{"compound": "Y4MgPd5", "space_group": "P4/mmm", "method": "r2SCAN meta-GGA", "compression modulus [GPa]": 97}
{"compound": "TaNi14Zn", "space_group": "P4/mmm, No. 123", "method": "r2SCAN meta-GGA", "mean Bader charge on tantalum atoms [e]": 1.29, "mean Bader charge on nickel atoms [e]": -0.12, "mean Bader charge on zinc atoms [e]": 0.38}
{"compound": "Y2CoRu3", "space_group": "R-3m, No. 166", "method": "r2SCAN meta-GGA", "compression modulus [GPa]": 155}
{"compound": "BaNiPdSb2", "space_group": "I-4m2, No. 119", "system": "121Sb Mössbauer resonance", "method": "r2SCAN meta-GGA", "Sb Mössbauer isomer shift with respect to InSb [mm/s]": 0.60, "Sb quadrupole coupling constant [mm/s]": -9.40, "electric field gradient Vzz at Sb [×10²¹ V/m²]": 21.4, "η of the EFG at Sb": 0.15}
{"compound": "Ni14IrPt", "space_group": "Amm2, No. 38", "method": "r2SCAN meta-GGA", "Ni 3d contribution to N(EF) in states per eV per Ni atom": 1.01, "Ir 5d contribution to N(EF) in states per eV per Ir atom": 0.85, "Pt 5d contribution to N(EF) in states per eV per Pt atom": 0.52}
{"compound": "lithium bitartrate (C4H5LiO6)", "space_group": "P21, No. 4", "method": "r²SCAN+rVV10", "electron effective mass in a direction tilted 6 degrees from the c axis [m_0]": 2.0, "effective mass of electrons at an angle of 6° to the normal of the (100) plane [m_0]": 29, "electron effective mass along [010] [m_0]": 30}
{"compound": "TiMn2Pt9", "space_group": "P4/mmm, No. 123", "method": "r2SCAN meta-GGA", "3d orbital population per Ti atom (occupied states)": 2.8, "barycentre of the filled part of the Ti 3d band referenced to the Fermi energy [eV]": -3.08, "3d orbital population per Mn atom (occupied states)": 5.5, "barycentre of the filled part of the Mn 3d band referenced to the Fermi energy [eV]": -2.91, "5d orbital population per Pt atom (occupied states)": 9.0, "barycentre of the filled part of the Pt 5d band referenced to the Fermi energy [eV]": -3.60}
{"compound": "Rb3K3MnBr8", "space_group": "R-3m, No. 166", "method": "r²SCAN+U+rVV10", "net magnetic moment μ [μ_B/atom]": 0.3}
{"compound": "Ti2MnCo3", "space_group": "P-3m1, No. 164", "method": "r2SCAN meta-GGA", "density of states at the Fermi level [per eV per atom]": 0.33}
{"compound": "Li2Fe2NpO6", "space_group": "C2/m, No. 12", "method": "r²SCAN+U", "heat of formation [eV per atom]": -2.2}
{"compound": "Fe4Rh3", "space_group": "I4/mmm", "method": "r2SCAN meta-GGA", "heat of formation [eV per atom]": -0.1}
{"compound": "La2TiPd3Sb4", "space_group": "P-4m2, No. 115", "method": "r2SCAN meta-GGA", "DOS at the Fermi level (SOC included) [per eV per atom]": 0.38}
{"compound": "BaInNpO6", "space_group": "P-31c, No. 163", "method": "r2SCAN meta-GGA", "dNN(Np–O) [Å]": 2.02, "dNN(In–O) [Å]": 2.17, "dNN(Ba–O) [Å]": 2.71}
{"compound": "H3O2", "space_group": "C2/c", "method": "r²SCAN+rVV10", "hole effective mass at 3° from the c axis [m_0]": 3.5, "hole eff. mass (b direction) [m_0]": 24}
{"compound": "SrRuSn2", "space_group": "P21/m, No. 11", "method": "r2SCAN meta-GGA", "interband ε2 at 0.5 eV": 43, "interband ε2 at 0.75 eV": 28, "interband ε2 at 1 eV": 21, "interband ε2 at 1.25 eV": 20, "interband ε2 at 1.5 eV": 18, "interband ε2 at 2 eV": 16}
{"compound": "CsBaTaS4", "space_group": "P21/m", "method": "r²SCAN+rVV10", "formation energy relative to the convex hull [meV per atom]": 22, "E_coh [eV per atom]": 5.12, "ρ_calc [g/cc]": 4.26, "DFT+SOC formation energy [eV per atom]": -1.736}
{"compound": "HgBiAs", "space_group": "P3m1, No. 156", "method": "r²SCAN+rVV10", "shear modulus μ [GPa]": 14.0, "Young's modulus of elasticity [GPa]": 36.4, "ν": 0.30, "ρ_calc [g/cc]": 9.79, "K [GPa]": 28.3, "A^U": 4.0}
{"compound": "Sc3Co7Ni2", "space_group": "R-3m, No. 166", "method": "r2SCAN meta-GGA", "density of states at the Fermi level [per eV per atom]": 0.91}
{"compound": "Ni2RuIr2", "space_group": "Immm, No. 71", "system": "99Ru Mössbauer resonance", "method": "r2SCAN meta-GGA", "Ru Mössbauer isomer shift with respect to ruthenium metal [mm/s]": -0.07, "Ru quadrupole coupling constant [mm/s]": 0.19, "electric field gradient Vzz at Ru [×10²¹ V/m²]": 2.51, "η of the EFG at Ru": 0.18}
{"compound": "Sc2Hf3TaN6", "space_group": "C2/m, No. 12", "method": "r2SCAN meta-GGA", "visible light transmission (VLT) through a 10 nm film [%]": 62, "width of the hyperbolic region [eV]": 0.09, "absorptive part ε2 of the interband dielectric function averaged from 800 to 2500 nm": 48}
{"compound": "K3HBr2", "space_group": "P-3m1, No. 164", "method": "HSE06 hybrid DFT", "calculated minimum direct band gap [eV]": 5.06, "calculated E_gap with SO coupling [eV]": 4.60}
{"compound": "D019 Mg3Al", "method": "r2SCAN meta-GGA", "real permittivity ε′ at 633 nm": -32, "imaginary permittivity ε″ at 633 nm": 19}
{"compound": "Sn3TeSeS", "space_group": "P21/m, No. 11", "method": "r²SCAN+rVV10", "mean Bader charge on tin atoms [e]": 0.86, "mean Bader charge on tellurium atoms [e]": -0.72, "mean Bader charge on selenium atoms [e]": -0.84, "mean Bader charge on sulfur atoms [e]": -1.00}
{"compound": "ordered BaTe0.75S0.25", "space_group": "P2/c, No. 13", "method": "r²SCAN+rVV10", "3p orbital population per S atom (occupied states)": 5.5, "VBM-referenced center of mass of the occupied S 3p partial DOS [eV]": -1.38}
{"compound": "V2WRu", "space_group": "Fm-3m, No. 225", "method": "r2SCAN meta-GGA", "average volume per atom [Å³/atom]": 14}
{"compound": "La3Ni2Ga3", "space_group": "C2/m, No. 12", "method": "r2SCAN meta-GGA", "average volume per atom [Å³/atom]": 22}
{"compound": "Mg6Ir7Al16", "space_group": "Fm-3m, No. 225", "method": "r2SCAN meta-GGA", "mean Bader charge on magnesium atoms [e]": 1.54, "mean Bader charge on iridium atoms [e]": -5.37, "mean Bader charge on aluminum atoms [e]": 1.77}
{"compound": "YbAmO4", "space_group": "R-3m, No. 166", "method": "r2SCAN meta-GGA", "mean Bader charge on ytterbium atoms [e]": 2.19, "mean Bader charge on americium atoms [e]": 2.47, "mean Bader charge on oxygen atoms [e]": -1.16}
{"compound": "Ni(VO)2(PO4)2·4H2O", "space_group": "I4/m, No. 87", "method": "HSE06 hybrid DFT", "highest Ni on-site moment magnitude within atom-centered spheres [μB]": 1.73, "highest V on-site moment magnitude within atom-centered spheres [μB]": 0.72}
{"compound": "KMnP3O9", "space_group": "R3, No. 146", "method": "r²SCAN+U", "energy offset ΔE to the next same-spin valence band [eV]": 0.00}
{"compound": "BaCo2Sn2", "space_group": "C2/c", "method": "r2SCAN meta-GGA", "mean Bader basin volume V_Bader of Ba [Å3]": 27.8, "mean Bader basin volume V_Bader of Co [Å3]": 17.9, "mean Bader basin volume V_Bader of Sn [Å3]": 29.2}
{"compound": "Ag3NbSe4", "space_group": "P-43m, No. 215", "method": "r²SCAN+rVV10", "average volume per atom [Å³/atom]": 29}